formula; symmetry; system; theory; remark; result
Sc2PdZn5; P21/m; Hf substituting for Sc (10-fold site), 1 in 8; DFT (r2SCAN); -; substitution energy 0.52 eV
BNbW; Cmcm, #63; (001)-oriented surface, thickness t = 6.3 Å; r²SCAN+SOC; -; work function 3.76 eV
AlHf₄P; P4/mcc, #124; -; PET-OMAD-S (machine-learned potential); -; lowest optical phonon at the zone centre (negative if imaginary) 74.63 cm⁻¹
Cd₃S₂Te; Imm2, #44; (010)-oriented surface, thickness t = 19.3 Å; DFT (r2SCAN); -; electron affinity 4.29 eV
MgPb₄Se₅; C2/m, #12; (100)-oriented surface, thickness t = 6.1 Å; hybrid DFT (HSE06); -; "mean distance to the nearest neighbour 2.706 Å; distance between the film's outermost nuclei 4.477 Å; shortest distance between two atoms 2.528 Å"
Ga₂La₅; Ibam, #72; (010)-oriented surface, thickness t = 15.0 Å; hybrid DFT (HSE06); -; work function 2.55 eV
SrPdP; Amm2; -; hybrid DFT (HSE06); -; bulk modulus 79 GPa
Al₄Co₃; R-3m, #166; (0001)-oriented surface, thickness t = 12.8 Å; DFT (LDA); -; density of states within about 0.2 eV of the Fermi level 0.663 states/eV per atom
NiRuSi₃W; R3m, #160; -; MACE-MPA-0 (machine-learned potential); -; lowest optical phonon at the zone centre (negative if imaginary) 74.33 cm⁻¹
BaFeP; P4/nmm, #129; neutral Ba vacancy, pure-element reservoirs, 24-atom supercell; hybrid DFT (HSE06); doubtful: it includes the strain energy of another functional's geometry; defect formation energy 1.99 eV
BaF₆Mo; R-3m, #166; -; BEEF-vdW; -; net moment 0.25 μB per atom
La2Co3RuGe4; C222; Rh substituting for Co (site 2 of 3), 1 in 9; DFT (r2SCAN); -; substitution energy -1.01 eV
Pb4S3Se; P-1; neutral Li interstitial, 32-atom cell; mBEEF; -; "theoretical widest gap near the Fermi level 0.822 eV; theoretical gap between filled and empty levels 0.000 eV"
Pd₁₀TaV; C2/m, #12; -; BEEF-vdW; -; energy of formation -0.28 eV per atom
NiPSc; Pnma, #62; (001)-oriented surface, thickness t = 7.0 Å; TASK; -; density of states within about 0.2 eV of the Fermi level 0.583 states/eV per atom
Zn3SSe2; Cm; neutral S-on-Se antisite (site 3 of 4), 36-atom cell; DD-r²SCANH; -; "theoretical widest gap near the Fermi level 3.070 eV; theoretical gap between filled and empty levels 3.070 eV"
manganese tetraboride; -; film with its surfaces parallel to the (010) planes, about 11 Å thick, with aluminum in place of the outermost boron; hybrid DFT (HSE06); doubtful; net moment 0.16 μB per atom
MgSSe₂Zn₂; P3m1, #156; -; DFT-PBEsol; -; energy of formation -0.87 eV per atom
CGe₄Si₃; Cm, #8; -; DFT-PBEsol; -; theoretical band gap 0.00 eV
K2NaScF6; -; (100) film, about 12 Å thick, with Cl for the outermost F; DFT-PBEsol; -; "mean distance to the nearest neighbour 2.194 Å; height between the outermost atoms 12.42 Å; distance from a replaced site to the nearest atom of the rest of the film 2.377 Å"
BaO₆Sn₄Sr; Amm2, #38; -; vdW-DF2; -; mean electron mass 0.33 electron masses
CaNiSi₂; P6₃/mmc, #194; -; r²SCAN+rVV10; -; volume 17.1 Å³ per atom
Ti2V2C3; C2/m; -; DFT-PBEsol; -; volume 10.6 Å³ per atom
Al₆O₂SSe₆; Imm2, #44; -; DFT (r2SCAN); -; mean electron mass 0.30 electron masses